EuFeOSe in Cmc2₁, no. 36 | r2SCAN shifted to the HSE06 gap | computed onset above band gap 0.04 eV | onset of direct absorption at 10 per μm 1.85 eV | direct absorption at 589 nm 30 per μm | efficiency of an ideal solar cell 0.5 μm thick by direct absorption 26.7 %